Simulation summary

We ran DFT (PBEsol) on NbWSi4 (space group P21/m) (under biaxial strain of +2.4% in the (001) plane) and found that its lattice constant a is 4.709 Å, its b-axis length is 4.679 Å, its length of lattice vector c is 7.881 Å, its crystallographic density D_x is 7.442 g/cc, its mean NN distance is 2.614 Å and its minimum first-shell distance around W is 2.609 Å.
When InGaSe2 (space group P63mc) is calculated with PBE+D3(BJ), the lattice constant a is 3.892 Å, the length of lattice vector c is 16.41 Å, the crystallographic density D_x is 5.282 g/cc and the mean NN distance is 2.571 Å.
We ran DFT (PBEsol) on Au (gold) (pressurized to 2.5 GPa) and found that its lattice constant a is 4.063 Å, its crystallographic density D_x is 19.50 g/cc, its mean NN distance is 2.873 Å, its minimum first-shell distance around Au is 2.873 Å, its distance from Au to its farthest first-shell neighbor is 2.873 Å and its (V − V_0)/V_0 is -1.352 %. Experiment gives Au (Fm-3m) at ambient pressure a density of 19.3 g/cm³ (pure). Experiment gives Au (cubic, Fm-3m) at ambient pressure a = 4.07 Å.
When Cs2CoZn2O4 (space group C2/c) is calculated with PBE+U, the lattice constant a is 15.90 Å, the b-axis length is 6.860 Å, the length of lattice vector c is 5.898 Å and the β (conventional cell) is 101.1 °.
When Mo2Rh3 (space group P-3m1) is calculated with DFT (PBEsol), the lattice constant a is 2.714 Å, the length of lattice vector c is 22.49 Å, the crystallographic density D_x is 11.59 g/cc, the mean NN distance is 2.666 Å, the minimum first-shell distance around Mo is 2.644 Å and the distance from Mo to its farthest first-shell neighbor is 2.909 Å.
When Ag3In3SnSb (space group Pm) (under biaxial strain of +1.2% in the (010) plane) is calculated with r2SCAN meta-GGA, the lattice constant a is 5.734 Å, the b-axis length is 4.458 Å, the length of lattice vector c is 7.529 Å, the crystallographic density D_x is 7.839 g/cc, the mean NN distance is 2.840 Å and the minimum first-shell distance around Sb is 2.850 Å.
When V3GaO6 (space group R3) is calculated with DFT (PBE), the lattice constant a is 5.951 Å, the length of lattice vector c is 20.54 Å, the crystallographic density D_x is 2.519 g/cc and the mean NN distance is 1.757 Å.
When Zr3Te2S (space group R32) is calculated with DFT (PBE), the lattice constant a is 6.388 Å, the length of lattice vector c is 11.25 Å, the crystallographic density D_x is 7.031 g/cc, the mean NN distance is 2.810 Å, the minimum first-shell distance around Zr is 2.789 Å and the distance from Zr to its farthest first-shell neighbor is 2.882 Å.